Computed values

H diffusion along the Σ9 (221)[1-10] symmetric tilt grain boundary in fcc Rh by r²SCAN (remark: this method missed its lab check) → energy difference between substitutional H and the most stable state of H there 1.31 eV, relative stability of the H interstitial (energy above the lowest-energy H state there) 0.00 eV